{"formula": "Sc4MnRu", "sg": "Pmmn, No. 59", "xc": "PET-OMat-S (machine-learned potential)", "remark": "without LO-TO splitting", "ω_max(Γ) [cm-1]": 263}
{"formula": "Nb5Ag3", "sg": "C2/m, No. 12", "xc": "PET-OMat-S (machine-learned potential)", "remark": "without LO-TO splitting", "ω_max(Γ) [cm-1]": 222}
{"formula": "LaPd4Ag", "sg": "F-43m, No. 216", "xc": "hybrid DFT (HSE06)", "remark": "without LO-TO splitting", "ω_max(Γ) [cm-1]": 262}
{"formula": "Zn3SiS2F6", "sg": "P-3m1, No. 164", "xc": "SevenNet-l3i5+D3(BJ) (machine-learned potential)", "remark": "without LO-TO splitting", "ω_max(Γ) [cm-1]": 707}
{"formula": "MnAg3", "sg": "Pm-3m, No. 221", "xc": "BLYP", "remark": "not the ground state; without LO-TO splitting", "ω_max(Γ) [cm-1]": 164}
{"formula": "Ag2ZnGeSSe3", "sg": "Cm, No. 8", "xc": "PET-OMAD-S+D3(BJ) (machine-learned potential)", "remark": "without LO-TO splitting", "ω_max(Γ) [cm-1]": 354}
{"formula": "HfTiRhAg3", "sg": "P4mm", "xc": "SevenNet-l3i5 (machine-learned potential)", "remark": "without LO-TO splitting", "ω_max(Γ) [cm-1]": 193}
{"formula": "Hf2PtNiSi2", "sg": "R3m, No. 160", "xc": "PET-OMat-S (machine-learned potential)", "remark": "without LO-TO splitting", "ω_max(Γ) [cm-1]": 314}
{"formula": "Ti2MoCu", "sg": "Fm-3m, No. 225", "xc": "PET-OMat-S (machine-learned potential)", "remark": "without LO-TO splitting", "ω_max(Γ) [cm-1]": 236}
{"formula": "AuCoS2", "sg": "R-3m, No. 166", "xc": "MACE-MPA-0 (machine-learned potential)", "remark": "without LO-TO splitting", "ω_max(Γ) [cm-1]": 366}
{"formula": "TiTa2GeC4", "sg": "R3m, No. 160", "xc": "PET-OMAD-S (machine-learned potential)", "remark": "without LO-TO splitting", "ω_max(Γ) [cm-1]": 707}
{"formula": "AmI2", "sg": "P21/c, No. 14", "xc": "DFT (r2SCAN)", "remark": "doubtful; without LO-TO splitting", "ω_max(Γ) [cm-1]": 109}
{"formula": "TiTaCo4Ni2", "sg": "Pmm2", "xc": "DFT (PBEsol)", "remark": "without LO-TO splitting", "ω_max(Γ) [cm-1]": 278}
{"formula": "TiMn2Ga", "sg": "P4/mmm", "xc": "MACE-MPA-0 (machine-learned potential)", "remark": "without LO-TO splitting", "ω_max(Γ) [cm-1]": 245}
{"formula": "Sn5Hg2Se3Te4", "sg": "Imm2, No. 44", "xc": "PET-OMAD-S (machine-learned potential)", "remark": "without LO-TO splitting", "ω_max(Γ) [cm-1]": 133}
{"formula": "half-Heusler HfPtPb", "xc": "PET-OMAD-S (machine-learned potential)", "remark": "without LO-TO splitting", "ω_max(Γ) [cm-1]": 151}
{"formula": "InSb4Se7", "sg": "P-3m1, No. 164", "xc": "optPBE-vdW", "remark": "without LO-TO splitting", "ω_max(Γ) [cm-1]": 194}
{"formula": "VPd6In", "sg": "P4/mmm, No. 123", "xc": "MACE-MPA-0 (machine-learned potential)", "remark": "without LO-TO splitting", "ω_max(Γ) [cm-1]": 211}
{"formula": "B2 IrAl", "sg": "Pm-3m, No. 221", "xc": "DFT (r2SCAN)", "remark": "without LO-TO splitting", "ω_max(Γ) [cm-1]": 297}
{"formula": "Sc3GaO", "sg": "Pmmm", "xc": "DFT (PBEsol)", "remark": "without LO-TO splitting", "ω_max(Γ) [cm-1]": 531}
{"formula": "C2H9N4O4As", "sg": "Cc", "case": "at 1.5 GPa", "xc": "r2SCAN+D3(BJ)", "remark": "without LO-TO splitting", "ω_max(Γ) [cm-1]": 3558}
{"formula": "BaBi2O6", "sg": "P-31m", "xc": "MACE-MPA-0 (machine-learned potential)", "remark": "without LO-TO splitting", "ω_max(Γ) [cm-1]": 580}
{"formula": "Ru2AgCu3", "sg": "Amm2, No. 38", "xc": "PET-OMat-S (machine-learned potential)", "remark": "without LO-TO splitting", "ω_max(Γ) [cm-1]": 223}
{"formula": "Ba2SbAsO6", "sg": "Cm", "xc": "SevenNet-l3i5+D3(BJ) (machine-learned potential)", "remark": "without LO-TO splitting", "ω_max(Γ) [cm-1]": 691}